Computed values

Compound & Symmetry & Method & Structural energy difference relative to the I-42d form [meV/atom] \\
\hline
1T-GeS2 & P-3m1 & r²SCAN+D3(BJ) & 117.8 \\